r2SCAN+rVV10 run on bare W(110) surface, AlCl3 adsorbed on a full inhibitor layer of butanethiol (bound by BuSH → C4H9* + S* + ½ H2; 2.7 per nm²), less one molecule per cell,, 1.48 nm² surface unit cell (remark: not checked against measurements) finished: molecular ΔE_ads (negative for binding) = -2.54 eV
r2SCAN+rVV10 run on amorphous Si₃N₄ surface with 4.3 NH₂ nm⁻² and 4.3 NH nm⁻², tricarbonyl(trimethylenemethane)ruthenium adsorbed on a full inhibitor layer of trichloro(propyl)silane (bound by Si(nPr)Cl3 + H* → SiC3H7Cl2* + HCl; 2.6 per nm²), 1.16 nm² surface unit cell (remark: not checked against measurements; one patch of a glass that a learned potential made; the slab has a lower form) finished: molecular ΔE_ads (negative for binding) = -0.62 eV
r2SCAN+rVV10 run on bare Ru(0001) surface, tetrakis(tert-butoxo)hafnium adsorbed on a full inhibitor layer of 3-hexyne (bound by hexyne → C6H9* + ½ H2; 3.2 per nm²), less one molecule per cell,, 1.57 nm² surface unit cell (remark: not checked against measurements) finished: molecular ΔE_ads (negative for binding) = -0.89 eV
optB88-vdW//r2SCAN+rVV10 run on bare Mo(110), tricarbonyl(trimethylenemethane)ruthenium adsorbed on a full inhibitor layer of butanethiol (bound by BuSH → C4H9S* + ½ H2; 5.9 per nm²), 1.54 nm² cell (remark: not checked against measurements) finished: molecular ΔE_ads (negative for binding) = -0.48 eV
rev-vdW-DF2//r2SCAN+rVV10 run on amorphous Al₂O₃ surface with an OH density of 7.2 nm⁻², octylphosphonic acid adsorbed, 2.22 nm² surface unit cell (remark: not checked against measurements; includes a surface proton's move; one patch of a glass that a learned potential made; the slab has a lower form) finished: molecular ΔE_ads (negative for binding) = -2.66 eV
optB88-vdW//r2SCAN+rVV10 run on amorphous SiO₂ surface with an OH density of 4.1 nm⁻², bis(cyclopentadienyl)dimethylhafnium adsorbed on a full inhibitor layer of acetic acid (bound by AcOH + OH* → C2H3O2* + H2O; 3.4 per nm²), less one molecule per cell,, 1.45 nm² surface unit cell (remark: not checked against measurements; one patch of a glass that a learned potential made; the slab has a lower form) finished: molecular ΔE_ads (negative for binding) = -1.02 eV
optB88-vdW//r2SCAN+rVV10 run on clean (100) surface of TiN, bis(ethylcyclopentadienyl)ruthenium adsorbed on a full inhibitor layer of chlorotrimethylsilane (bound by SiMe3Cl → SiC3H9* + Cl*; 2.2 per nm²), 1.78 nm² surface unit cell (remark: not checked against measurements) finished: molecular ΔE_ads (negative for binding) = -1.00 eV
optB88-vdW//r2SCAN+rVV10 run on amorphous HfO₂ surface with an OH density of 6.7 nm⁻², tetrakis(dimethylamido)hafnium adsorbed on a full inhibitor layer of benzenethiol (bound by PhSH + OH* → C6H5S* + H2O; 4.2 per nm²), 1.19 nm² surface unit cell (remark: not checked against measurements; one patch of a glass that a learned potential made) finished: molecular ΔE_ads (negative for binding) = -1.00 eV